{"formula": "InGaZnO4 in a low-density amorphous state at 4.75 g/cm³", "case": "O atom (bonded to 1 In and 2 Ga; 3.03 Å from the defect) at an O vacancy holding one H (charge -1; as H on metal; the missing O was bonded to 1 In and 2 Ga; nearest metals Ga at 1.6 Å, Ga at 1.8 Å, In at 2.3 Å, Zn at 3.2 Å and Zn at 3.2 Å)", "xc": "HSE06 on r²SCAN geometries", "remark": "such values missed their lab check; a learned potential made the glass; metals trap two of the electrons, and in HSE06 such forms are almost never as stable as charge +1", "¹⁷O C_Q [MHz]": 3.82}
{"formula": "amorphous In-Ga-Zn oxide (In:Ga:Zn = 3:1:2)", "case": "O atom (bonded to 3 In and 2 Zn; to 3 In and 1 Zn without the defect; 2.85 Å from the defect) at an O vacancy holding one H (charge -1; as H on metal; the missing O was bonded to 3 In and 1 Zn; nearest metals Zn at 1.7 Å, In at 2.1 Å, In at 2.4 Å, In at 2.5 Å and In at 3.5 Å)", "xc": "LAK on r²SCAN geometries", "remark": "such values missed their lab check; a learned potential made the glass; it may ionize in a larger cell; metals trap two of the electrons, and in HSE06 such forms are almost never as stable as charge +1", "¹⁷O C_Q [MHz]": -1.47}
{"formula": "amorphous-phase Ga2O3", "case": "O atom (bonded to 3 Ga; 3.35 Å from the defect) at an O vacancy holding one H (charge +1; as H on metal; the missing O was bonded to 3 Ga; nearest metals Ga at 1.7 Å, Ga at 1.8 Å, Ga at 2.4 Å, Ga at 3.0 Å and Ga at 3.1 Å)", "xc": "LAK on r²SCAN geometries", "remark": "such values missed their lab check; a learned potential made the glass; includes a lasting rearrangement of the glass", "¹⁷O C_Q [MHz]": 3.82}
{"formula": "amorphous oxide with a metal composition of In:Ga:Zn = 4:1:1", "case": "O atom (bonded to 1 In, 1 Ga and 1 Zn; to 2 In, 1 Ga and 1 Zn without the defect; 3.11 Å from the defect) at an O vacancy holding one H (charge +1; as H on metal; the missing O was bonded to 2 In, 1 Ga and 1 Zn; nearest metals In at 2.1 Å, Ga at 2.1 Å, In at 2.2 Å, Zn at 2.4 Å and Zn at 3.4 Å)", "xc": "HSE06 on r²SCAN geometries", "remark": "such values missed their lab check; a learned potential made the glass", "¹⁷O C_Q [MHz]": 3.67}
{"formula": "amorphous oxide with a metal composition of In:Ga:Zn = 3:1:1", "case": "O atom (bonded to 4 In; 2.71 Å from the defect) at interstitial H (charge -1; as H on metal; nearest metals In at 1.9 Å, In at 2.0 Å, In at 2.7 Å, Zn at 2.9 Å and In at 3.2 Å)", "xc": "r2SCAN", "remark": "such values missed their lab check; a learned potential made the glass; usually not the lowest form at this charge; includes a lasting rearrangement of the glass", "¹⁷O C_Q [MHz]": -2.31, "EFG asymmetry parameter η": 0.39}
{"formula": "amorphous oxide with a metal composition of In:Ga:Zn = 10:1:1", "case": "O atom (bonded to 3 In and 1 Ga; to 2 In and 1 Ga without the defect; 3.93 Å from the defect) at interstitial H (charge +1; as a hydroxyl; nearest metals In at 2.5 Å, In at 2.6 Å, In at 2.8 Å, In at 2.9 Å and In at 2.9 Å)", "xc": "HSE06 on r²SCAN geometries", "remark": "such values missed their lab check; a learned potential made the glass; the structure isn't a minimum in HSE06; includes a lasting rearrangement of the glass", "¹⁷O C_Q [MHz]": 2.73}
{"formula": "amorphous gallium zinc oxide with an atomic Ga:Zn ratio of 1:2", "case": "O atom (bonded to 1 Ga and 3 Zn; 3.19 Å from the defect) at interstitial H (charge +1; as a hydroxyl; nearest metals Zn at 2.5 Å, Zn at 2.7 Å, Zn at 2.8 Å, Ga at 2.8 Å and Ga at 3.1 Å)", "xc": "LAK on r²SCAN geometries", "remark": "such values missed their lab check; a learned potential made the glass; includes a lasting rearrangement of the glass; the sign means little, as η is near 1", "¹⁷O C_Q [MHz]": -2.15}
{"formula": "amorphous In-Ga-Zn oxide (In:Ga:Zn = 1:3:2)", "case": "O atom (bonded to 3 Ga; 2.71 Å from the defect) at an O vacancy holding one H (charge -1; as H on metal; the missing O was bonded to 2 Ga and 1 Zn; nearest metals Zn at 1.2 Å, Ga at 1.8 Å, Ga at 2.2 Å, Zn at 3.1 Å and Zn at 3.6 Å)", "xc": "LAK on r²SCAN geometries", "remark": "such values missed their lab check; a learned potential made the glass; metals trap two of the electrons, and in HSE06 such forms are almost never as stable as charge +1; includes a lasting rearrangement of the glass", "¹⁷O C_Q [MHz]": 5.28}
{"formula": "amorphous oxide with a metal composition of In:Ga:Zn = 1:1:2", "case": "O atom (bonded to 1 In and 2 Ga at 1.87 to 2.09 Å), defect-free quenched configuration #3", "xc": "LAK on r²SCAN geometries", "remark": "such values missed their lab check; a learned potential made the glass", "¹⁷O C_Q [MHz]": 3.49}
{"formula": "amorphous oxide with a metal composition of In:Ga:Zn = 1:2:1", "case": "O atom (bonded to 2 In and 1 Ga; to 1 In, 1 Ga and 1 Zn without the defect; 2.78 Å from the defect) at interstitial H (charge +1; as a hydroxyl; nearest metals Ga at 2.5 Å, Ga at 2.5 Å, In at 2.6 Å, Ga at 2.9 Å and Ga at 3.3 Å)", "xc": "LAK on r²SCAN geometries", "remark": "such values missed their lab check; a learned potential made the glass", "¹⁷O C_Q [MHz]": 5.25}
{"formula": "amorphous gallium zinc oxide with an atomic Ga:Zn ratio of 2:1", "case": "O atom (bonded to 2 Ga and 1 Zn; 3.17 Å from the defect) at an O vacancy holding one H (charge +1; as H on metal; the missing O was bonded to 3 Ga; nearest metals Ga at 1.9 Å, Ga at 2.4 Å, Ga at 2.6 Å, Ga at 3.0 Å and Zn at 3.3 Å)", "xc": "LAK on r²SCAN geometries", "remark": "such values missed their lab check; a learned potential made the glass; includes a lasting rearrangement of the glass", "¹⁷O C_Q [MHz]": 3.97}
{"formula": "amorphous oxide with a metal composition of In:Ga:Zn = 4:2:3", "case": "O atom (bonded to 1 In and 2 Zn at 1.92 to 2.09 Å), defect-free quenched configuration #3", "xc": "LAK on r²SCAN geometries", "remark": "such values missed their lab check; a learned potential made the glass", "¹⁷O C_Q [MHz]": 4.57}
{"formula": "amorphous oxide with a metal composition of In:Ga:Zn = 2:1:1", "case": "O atom (neighbours Ga at 1.82 Å (which has 4 O), Zn at 1.94 Å (3 O), Zn at 1.95 Å (5 O); 2.73 Å from the defect) at interstitial H (charge -1; as H on metal; nearest metals Zn at 1.6 Å, Ga at 1.8 Å, In at 3.0 Å, In at 3.2 Å and Zn at 3.3 Å)", "xc": "r2SCAN", "remark": "such values missed their lab check; a learned potential made the glass; usually not the lowest form at this charge", "¹⁷O C_Q [MHz]": 5.53, "EFG asymmetry parameter η": 0.13}
{"formula": "amorphous indium zinc oxide with an atomic In:Zn ratio of 1:2", "case": "O atom (bonded to 2 In and 2 Zn; 2.92 Å from the defect) at an O vacancy holding two H (charge +2; as one H on metal and a hydroxyl; the missing O was bonded to 2 In and 2 Zn; nearest metals Zn at 2.0 Å, In at 2.1 Å, In at 2.6 Å, Zn at 3.0 Å and Zn at 3.0 Å)", "xc": "HSE06 on r²SCAN geometries", "remark": "such values missed their lab check; a learned potential made the glass", "¹⁷O C_Q [MHz]": 0.97}
{"formula": "amorphous In-Zn oxide (In:Zn = 1:1)", "case": "O atom (bonded to 3 In and 1 Zn; 3.49 Å from the defect) (the higher in coupling of 2 such) at an O vacancy (charge 0; the missing O was bonded to 1 In and 3 Zn; nearest metals Zn at 1.5 Å, Zn at 1.7 Å, Zn at 1.7 Å, Zn at 2.7 Å and In at 3.0 Å)", "xc": "HSE06 on r²SCAN geometries", "remark": "such values missed their lab check; a learned potential made the glass; it may ionize in a larger cell; includes a lasting rearrangement of the glass; the sign means little, as η is near 1", "¹⁷O C_Q [MHz]": 3.01}
{"formula": "amorphous-phase In2O3", "case": "O atom (bonded to 3 In; to 4 In without the defect; 3.65 Å from the defect) at an O vacancy (charge 0; the missing O was bonded to 3 In; nearest metals In at 1.5 Å, In at 2.0 Å, In at 2.3 Å, In at 3.4 Å and In at 3.6 Å)", "xc": "r2SCAN", "remark": "such values missed their lab check; a learned potential made the glass; it may ionize in a larger cell", "¹⁷O C_Q [MHz]": 3.85, "EFG asymmetry parameter η": 0.38}
{"formula": "amorphous oxide with a metal composition of In:Ga:Zn = 2:1:2", "case": "O atom (bonded to 4 In and 1 Zn; 3.76 Å from the defect) at an O vacancy holding one H (charge -1; as H on metal; the missing O was bonded to 2 Ga and 1 Zn; nearest metals Zn at 1.7 Å, Ga at 1.8 Å, Ga at 2.6 Å, Zn at 2.9 Å and In at 3.2 Å)", "xc": "r2SCAN", "remark": "such values missed their lab check; a learned potential made the glass; it may ionize in a larger cell; metals trap two of the electrons, and in HSE06 such forms are almost never as stable as charge +1; includes a lasting rearrangement of the glass", "¹⁷O C_Q [MHz]": 1.54, "EFG asymmetry parameter η": 0.65}
{"formula": "amorphous oxide with a metal composition of In:Ga:Zn = 5:1:6", "case": "O atom (bonded to 1 In and 3 Zn; 3.64 Å from the defect) at interstitial H (charge -1; as H on metal; nearest metals Zn at 1.7 Å, Zn at 1.7 Å, Zn at 1.8 Å, In at 2.9 Å and Zn at 3.3 Å)", "xc": "r2SCAN", "remark": "such values missed their lab check; a learned potential made the glass; usually not the lowest form at this charge; includes a lasting rearrangement of the glass", "¹⁷O C_Q [MHz]": 2.38, "EFG asymmetry parameter η": 0.71}
{"formula": "amorphous In-Ga oxide (In:Ga = 3:1)", "case": "O atom (bonded to 2 In and 1 Ga at 1.81 to 2.07 Å), defect-free, quenched sample 3", "xc": "r²SCAN with semicore states", "remark": "such values missed their lab check; a learned potential made the glass", "¹⁷O C_Q [MHz]": 6.28}
{"formula": "amorphous oxide with a metal composition of In:Ga:Zn = 3:2:1", "case": "O atom (bonded to 1 In and 2 Ga; to 2 In and 2 Ga without the defect; 1.86 Å from the defect) at interstitial H (charge +1; as a hydroxyl; nearest metals Zn at 2.4 Å, Ga at 2.5 Å, In at 2.6 Å, In at 2.9 Å and Ga at 3.0 Å)", "xc": "HSE06 on r²SCAN geometries", "remark": "such values missed their lab check; a learned potential made the glass", "¹⁷O C_Q [MHz]": 2.40}
{"formula": "amorphous oxide with a metal composition of In:Ga:Zn = 5:1:3", "case": "O atom (bonded to 2 In and 1 Ga; 3.47 Å from the defect) at an O vacancy (charge 0; the missing O was bonded to 2 In, 1 Ga and 1 Zn; nearest metals In at 1.6 Å, In at 2.0 Å, Zn at 2.5 Å, Ga at 2.8 Å and Zn at 3.6 Å)", "xc": "HSE06 on r²SCAN geometries", "remark": "such values missed their lab check; a learned potential made the glass", "¹⁷O C_Q [MHz]": 5.43}
{"formula": "amorphous gallium zinc oxide with an atomic Ga:Zn ratio of 1:1", "case": "O atom (bonded to 1 Ga and 2 Zn at 1.84 to 2.00 Å), defect-free quenched configuration #1", "xc": "r²SCAN with semicore states", "remark": "such values missed their lab check; a learned potential made the glass", "¹⁷O C_Q [MHz]": 5.35}
{"formula": "amorphous oxide with a metal composition of In:Ga:Zn = 2:2:1", "case": "O atom (bonded to 1 In, 1 Ga and 2 Zn at 1.87 to 2.22 Å), defect-free quenched configuration #7", "xc": "HSE06 on r²SCAN geometries", "remark": "such values missed their lab check; a learned potential made the glass", "¹⁷O C_Q [MHz]": 4.89}
{"formula": "amorphous oxide with a metal composition of In:Ga:Zn = 1:3:6", "case": "O atom (bonded to 1 In and 2 Zn; to 1 In and 3 Zn without the defect; 3.80 Å from the defect) at interstitial H (charge +1; as a hydroxyl; nearest metals Zn at 2.5 Å, In at 2.5 Å, Zn at 2.8 Å, In at 2.8 Å and Zn at 2.8 Å)", "xc": "LAK on r²SCAN geometries", "remark": "such values missed their lab check; a learned potential made the glass", "¹⁷O C_Q [MHz]": 4.19}